bare Ru(0001) versus β-Si3N4(0001) with 6.0 Si-H and 6.0 NH per nm², initial uptake of bis(ethylcyclopentadienyl)ruthenium with no inhibitor, precursor partial pressure 10 Pa | transition-state theory on optB88-vdW//r2SCAN+rVV10 (no better than guessing on published processes) (remark: r2SCAN+rVV10 missed its lab check on sticking probabilities; first steps on ideal surfaces, not a film's selectivity; this approach missed its lab check on selectivity; uptake on Ru(0001) may be too high) | log10 of the uptake rate on Ru(0001) over that on H-terminated Si3N4 (150 °C) 25.2 | log10 of the uptake rate on Ru(0001) over that on H-terminated Si3N4 (250 °C) 21.3 | log10 of the uptake rate on Ru(0001) over that on H-terminated Si3N4 (350 °C) 18.6
amorphous SiO₂ surface with an OH density of 4.1 nm⁻², reaction O-H* + HfCl4 → O-HfCl3* + HCl at a full inhibitor layer of (dimethylamino)dimethyl(octyl)silane (bound by SiMe2(nOct)(NMe2) + H* → SiC10H23* + C2H7N; 2.8 per nm²), in-plane cell area 1.45 nm² | HSE06-D3(BJ)//r2SCAN+rVV10 (remark: not checked against measurements; one patch of a glass that a learned potential made; the slab has a lower form) | transition-state energy (relative to the separated reactants) 1.60 eV | activation barrier (from the adsorbed state) 2.38 eV | shift of the transition-state energy by the inhibitor (inhibited less uninhibited surface, each at its best site) 2.33 eV | reaction energy (from the separated reactants to the adsorbed products) 1.48 eV | reaction energy (from the separated reactants to the separated products) 0.97 eV
bare Ru(0001), reaction Ru(tmm)(CO)3 → C7H5O3Ru* + H* (by C-H scission; Ru(tmm)(CO)3 = tricarbonyl(trimethylenemethane)ruthenium) at a full inhibitor layer of butylphosphonic acid (bound by BuPO3H2 → PC4H10O3* + ½ H2; 5.7 per nm²), less one molecule per cell,, 1.57 nm² cell | rev-vdW-DF2//r2SCAN+rVV10 (remark: not checked against measurements; the reference layer relaxed to a lower form; the top may be a constrained point on the way into the layer) | activation barrier (from the adsorbed state) 2.27 eV
bare TiN(100), bis(ethylcyclopentadienyl)ruthenium adsorbed on a full inhibitor layer of 2,2,6,6-tetramethyl-3,5-heptanedione (enol) (bound by Hthd → C11H19O2* + ½ H2; 1.7 per nm²), less one molecule per cell,, 1.78 nm² cell | transition-state theory on rev-vdW-DF2//r2SCAN+rVV10 (remark: not checked against measurements; with estimated vibrations) | Arrhenius activation energy of molecular desorption (250 °C) 1.06 eV | log10 of the rate constant of molecular desorption in s⁻¹ (150 °C) 5.6 | log10 of the rate constant of molecular desorption in s⁻¹ (250 °C) 8.1 | log10 of the rate constant of molecular desorption in s⁻¹ (350 °C) 9.7